DFT results

When Pd3In intermetallic (Pm-3m) ([110] axis strained uniaxially by +0.8%) is calculated with GGA-PBEsol (remark: without LO-TO splitting), the ω_max(Γ) is 205 cm^-1.
We ran GGA-PBEsol on lanthanum iron zinc oxide (La2FeZnO6) (R-3) (remark: without LO-TO splitting) and found that its ω_max(Γ) is 682 cm^-1.
We ran r²SCAN on AsAu2O8P (C2) (remark: without LO-TO splitting) and found that its ω_max(Γ) is 1034 cm^-1.
When gallium aluminum nitride (GaAlN2) (R-3m) (under 3 GPa pressure) is calculated with r²SCAN (remark: without LO-TO splitting), the ω_max(Γ) is 727 cm^-1.
When Ba3Mg2Cu2As4 (P-3m1) is calculated with PET-OMat-S+D3(BJ) (machine-learned potential) (remark: without LO-TO splitting), the ω_max(Γ) is 288 cm^-1.
When GaS3Sb3Se3 (R3) is calculated with GGA-PBEsol (remark: without LO-TO splitting), the ω_max(Γ) is 275 cm^-1.
We ran GAM on CrAl4 intermetallic (Im-3m) (remark: without LO-TO splitting) and found that its ω_max(Γ) is 466 cm^-1.
We ran HSE on ScFeGa5 (P4/mmm) (remark: without LO-TO splitting) and found that its ω_max(Γ) is 299 cm^-1.